DFT results

compound & space group & system & method & remark & result \\
\hline
Ag$_3$Te$_2$ & P$\bar{4}$2$_1$m, No. 113 & (001) surface plane, 5.1-Å-thick slab & MS-B86bl & - & density of electronic states g(E) within roughly 0.2 eV on either side of the Fermi level 1.028 states/eV per atom \\
Heusler HfNi$_2$Ga & - & - & PBEsol+DMFT & - & theoretical energy gap 0.00 eV \\
Hf$_2$PdCu & P4/mmm, No. 123 & - & r2SCAN meta-GGA & - & a-axis lattice constant 3.269 Å; cell length c 6.498 Å \\
Nb$_5$Si$_3$ & Fmmm, No. 69 & Hf$_{Nb}$ (4-fold site), on 1 of 20 sublattice sites & HSE06 hybrid DFT & - & density of electronic states g(E) within roughly 0.4 eV on either side of the Fermi level 0.289 states/eV per atom \\
Hf4ZrSe10 & C2/m & sheet, 2 layers & rev-vdW-DF2 & - & EA 5.26 eV \\
Ba$_4$CaSn$_3$O$_{12}$ & Im$\bar{3}$m, No. 229 & neutral V$_{Sn}$, 40-atom supercell & r2SCAN meta-GGA & - & density of electronic states g(E) within roughly 0.4 eV on either side of the Fermi level 0.937 states/eV per atom \\
Ca2Au2Cu & Immm & - & r2SCAN meta-GGA & - & a-axis lattice constant 4.107 Å; cell length b 6.271 Å; cell length c 8.635 Å; D$_{calc}$ 8.029 g/cm³; average distance from each atom to its closest neighbor 2.805 Å; shortest interatomic distance d$_{min}$ 2.647 Å \\
KVCl$_6$ & F$\bar{4}$3m, No. 216 & (110) surface plane, 13.6-Å-thick slab & PET-OMat-S (machine-learned potential) & - & surface energy per unit area 0.01 J m-2 \\
Cd$_2$Zn$_2$S$_3$Te & R3m, No. 160 & (11$\bar{2}$0) surface plane, 8.1-Å-thick slab & PET-OMat-S (machine-learned potential) & - & surface energy per unit area 0.14 J m-2 \\
CaAuGa$_6$ & P4/mmm, No. 123 & Li$_{Au}$, on 1 of 4 sublattice sites & HISS & - & density of electronic states g(E) within roughly 0.4 eV on either side of the Fermi level 0.229 states/eV per atom \\
tetragonal BaO$_2$ & - & Si$_{O}$, on 1 of 16 sublattice sites & optB88-vdW & - & total spin magnetic moment of the cell 2 μ_B; maximum local spin moment 1.123 μ_B \\
TiCoNiZn & I$\bar{4}$m2, No. 119 & Ir$_{Co}$, on 1 of 8 sublattice sites & r2SCAN meta-GGA & - & substitutional energy -1.00 eV \\
NiTi$_2$O$_5$ & Cmcm, No. 63 & (001) surface plane, 4.9-Å-thick slab & DFT (PBEsol) & - & magnetic moment 0.25 μB per atom \\
NbPtGe & Pnma, No. 62 & (010) surface plane, 9.8-Å-thick slab & r2SCAN meta-GGA & - & density of electronic states g(E) within roughly 0.2 eV on either side of the Fermi level 0.662 states/eV per atom \\
PdBiTe & P2$_1$3, No. 198 & - & r2SCAN meta-GGA & - & density of electronic states g(E) within roughly 0.4 eV on either side of the Fermi level 0.416 states/eV per atom \\
Cd$_4$Zn$_3$S$_4$Se$_3$ & R3m, No. 160 & P$_{S}$ (site 3 of 4), on 1 of 12 sublattice sites & HSE06 hybrid DFT & - & theoretical E$_{LUMO}$ − E$_{HOMO}$ 0.000 eV \\
MgTaGe & P4/nmm, No. 129 & - & DFT (PBEsol) & - & bulk modulus K 105 GPa \\
YCoGa & P31m, No. 157 & - & r2SCAN+SOC & - & density of electronic states g(E) within roughly 0.4 eV on either side of the Fermi level 0.834 states/eV per atom \\
ZrTiSi$_2$O$_8$ & Cm, No. 8 & Ta$_{Ti}$, on 1 of 4 sublattice sites & r2SCAN meta-GGA & - & total spin magnetic moment of the cell 1 μ_B; maximum local spin moment 0.481 μ_B \\
FeCo$_7$Pt$_8$ & C2/m, No. 12 & - & GAM & - & density of electronic states g(E) within roughly 0.4 eV on either side of the Fermi level 1.056 states/eV per atom; electron spin polarization in an energy window around E$_F$ -70.43 %; maximum local spin moment 3.164 μ_B \\
HgZnSeTe & Pmn2$_1$, No. 31 & (100) surface plane, 8.5-Å-thick slab & TM & - & VBM depth below vacuum 5.28 eV \\
Pb$_6$S$_5$Se & C2/m, No. 12 & - & HLE16 & doubtful & direction-averaged hole mass m$_h$ (harmonic mean) 0.242 mₑ \\
BaCoNiP$_2$ & I$\bar{4}$m2, No. 119 & - & MACE-MPA-0 (machine-learned potential) & - & minimum optical phonon frequency ω$_{min}$ at the Γ point (imaginary modes negative) 95.52 cm-1 \\
Sr$_2$Ag$_4$GaSn$_3$ & C222, No. 21 & In$_{Sn}$ (4-fold site), on 1 of 9 sublattice sites & r2SCAN meta-GGA & - & density of electronic states g(E) within roughly 0.4 eV on either side of the Fermi level 0.427 states/eV per atom \\